Computed values

AuBiSn(110) surface (F$\bar{4}$3m) (9.7 Å thick film) was studied in r2SCAN+SOC (remark: doubtful), where its electronic density of states near the Fermi level (within about 0.2 eV) equals 0.415 states/eV per atom. Within DFT-LDA, Al$_2$CuMgPd$_2$Y$_3$(110) surface (Amm2) (7.5 Å thick film) is found to have an electronic density of states near the Fermi level (within about 0.2 eV) of 0.679 states/eV per atom. Within r2SCAN meta-GGA, AgPt$_5$ (Cmmm) is found to have an electronic density of states near the Fermi level (within about 0.2 eV) of 1.023 states/eV per atom. AuCa$_3$Ge$_2$In$_3$ (P$\bar{6}$2m) was studied in HSE06 hybrid DFT, where its electronic density of states near the Fermi level (within about 0.2 eV) equals 0.166 states/eV per atom. AlSi$_2$Zr$_2$(010) surface (C2/c) (10.4 Å thick film) was studied in r2SCAN+SOC, where its electronic density of states near the Fermi level (within about 0.2 eV) equals 0.422 states/eV per atom. Within vdW-DF2, V2WRh (P4/mmm) is found to have an electronic density of states near the Fermi level (within about 0.2 eV) of 1.128 states/eV per atom. Within HSE06 hybrid DFT, GaPdY$_2$ (Fm$\bar{3}$m) is found to have an electronic density of states near the Fermi level (within about 0.2 eV) of 0.531 states/eV per atom and a Fermi velocity averaged over the Fermi surface of 5.600 10⁵ m/s. Within HISS, the (110) surface of Ag4Sn (I4/m) (9.2 Å film) is found to have an electronic density of states near the Fermi level (within about 0.2 eV) of 0.246 states/eV per atom. AgAu$_2$Ca$_2$In$_3$Y(010) surface (Amm2) (20.3 Å thick film) was studied in DFT (PBEsol) (remark: doubtful), where its electronic density of states near the Fermi level (within about 0.2 eV) equals 0.591 states/eV per atom. Within HSE06 hybrid DFT, B$_2$CoFe$_2$(101) surface (P4/mbm) (5.0 Å thick film) is found to have an electronic density of states near the Fermi level (within about 0.2 eV) of 0.249 states/eV per atom, a DOS spin polarization near E$_F$ of 29.23 % and a maximum local spin moment of 3.025 μ_B. Within mBEEF, Ge$_3$U(111) surface (Pm$\bar{3}$m) (7.2 Å thick film) is found to have an electronic density of states near the Fermi level (within about 0.2 eV) of 1.444 states/eV per atom. Al$_2$MgZn$_2$(100) surface (I4/mmm) (11.6 Å thick film) was studied in r2SCAN meta-GGA (remark: doubtful), where its electronic density of states near the Fermi level (within about 0.2 eV) equals 0.365 states/eV per atom. Within HSEsol, PdAu4Ag4 (I4/mmm) is found to have an electronic density of states near the Fermi level (within about 0.2 eV) of 0.207 states/eV per atom. Within DFT (PBEsol), AuNi$_2$Sn$_2$ (P3m1) is found to have an electronic density of states near the Fermi level (within about 0.2 eV) of 0.404 states/eV per atom, a G$_{VRH}$ of 42.69 GPa, a VRH-averaged elastic modulus E of 115.8 GPa, a second-order elastic constant C$_{11}$ of 192.4 GPa, a second-order elastic constant C$_{12}$ of 120.3 GPa and a second-order elastic constant C$_{13}$ of 87.64 GPa. Within r2SCAN+D3(BJ), a two-dimensional (2D) nanosheet of Se$_4$VZr (P2/m) (2L) is found to have an electronic density of states near the Fermi level (within about 0.2 eV) of 0.300 states/eV per atom, a DOS spin polarization near E$_F$ of 66.66 % and a maximum local spin moment of 1.430 μ_B. Ge$_2$IrLa(001) surface (Cmcm) (6.6 Å thick film) was studied in DFT (PBEsol), where its electronic density of states near the Fermi level (within about 0.2 eV) equals 0.515 states/eV per atom. BiCa$_2$Pd$_2$ (C2/c) was studied in BLYP, where its electronic density of states near the Fermi level (within about 0.2 eV) equals 0.461 states/eV per atom. Within mTASK, the (001) surface of IrRh8 (I4/mmm) (7.6 Å film) is found to have an electronic density of states near the Fermi level (within about 0.2 eV) of 1.744 states/eV per atom. Hg$_2$ORb$_4$ (C2/m) was studied in r2SCAN+D3(BJ)-ATM, where its electronic density of states near the Fermi level (within about 0.2 eV) equals 0.339 states/eV per atom. Within DFT-LDA, ordered Sc$_2$In$_{0.5}$Al$_{0.5}$(11$\bar{2}$0) surface (P$\bar{6}$m2) (9.8 Å thick film) is found to have an electronic density of states near the Fermi level (within about 0.2 eV) of 1.313 states/eV per atom. inverse Heusler AlCoFe$_2$(110) surface (6.0 Å thick film) was studied in HSE06 hybrid DFT, where its electronic density of states near the Fermi level (within about 0.2 eV) equals 0.262 states/eV per atom, its DOS spin polarization near E$_F$ equals 10.68 % and its maximum local spin moment equals 3.152 μ_B. The (010) surface of GeSiCSn (Pmm2) (16.9 Å film) was studied in DFT (PBEsol) (remark: doubtful), where its electronic density of states near the Fermi level (within about 0.2 eV) equals 0.245 states/eV per atom. Al$_2$BaGe$_2$(100) surface (I4/mmm) (8.5 Å thick film) was studied in r2SCAN meta-GGA (remark: doubtful), where its electronic density of states near the Fermi level (within about 0.2 eV) equals 0.317 states/eV per atom. AgPd$_2$Sc$_2$ (P4/mbm) was studied in SOGGA (remark: doubtful), where its electronic density of states near the Fermi level (within about 0.2 eV) equals 0.858 states/eV per atom. Within r2SCAN meta-GGA, Pt$_3$V$_2$Zn(110) surface (P4/mmm) (5.8 Å thick film) is found to have an electronic density of states near the Fermi level (within about 0.2 eV) of 0.794 states/eV per atom. Within r2SCAN meta-GGA, a film with its surfaces parallel to the (100) planes of Fe$_2$NiPd$_3$ (~12 Å thick ({112} of the parent tetragonal lattice), outermost Fe replaced by Ru) is found to have an electronic density of states near the Fermi level (within about 0.2 eV) of 0.703 states/eV per atom, a DOS spin polarization near E$_F$ of -67.33 % and a maximum local spin moment of 3.413 μ_B. Within WC, Au$_3$Sc (Pmmn) is found to have an electronic density of states near the Fermi level (within about 0.2 eV) of 0.411 states/eV per atom, a G$_{VRH}$ of 49.64 GPa, a VRH-averaged elastic modulus E of 133.8 GPa, a ν$_{VRH}$ of 0.348, a longitudinal wave velocity of the polycrystalline aggregate of 3.773 km/s and a v$_t$ (polycrystal) of 1.822 km/s. Within HISS, ordered Mg$_{0.5}$Zn$_{0.5}$Sc(110) surface (P4/mmm) (9.4 Å thick film) is found to have an electronic density of states near the Fermi level (within about 0.2 eV) of 0.816 states/eV per atom. CoGaRuZr(110) surface (F$\bar{4}$3m) (10.8 Å thick film) was studied in HSE06 hybrid DFT, where its electronic density of states near the Fermi level (within about 0.2 eV) equals 0.334 states/eV per atom. Within DFT (PBEsol), AuIn$_2$Yb (Cmcm) (remark: doubtful) is found to have an electronic density of states near the Fermi level (within about 0.2 eV) of 2.141 states/eV per atom. Within HSEsol, a film with its surfaces parallel to the (110) planes of Hf$_2$RhZn (about 9 Å thick, with copper in place of the outermost rhodium) is found to have an electronic density of states near the Fermi level (within about 0.2 eV) of 0.721 states/eV per atom. Ag$_2$BaInMg (I$\bar{4}$m2) was studied in r2SCAN+SOC, where its electronic density of states near the Fermi level (within about 0.2 eV) equals 0.550 states/eV per atom.